Hf₆Al₂O (space group P3̄m1) was studied in MACE-MPA-0 (machine-learned potential), where its C44 equals 70.44 GPa, its VRH Poisson's ratio equals 0.294, its longitudinal wave velocity of the polycrystalline aggregate equals 4.369 km s⁻¹, its transverse sound velocity v_t of the polycrystalline aggregate equals 2.358 km s⁻¹ and its elastic-constant Debye temperature T_D equals 297.3 K.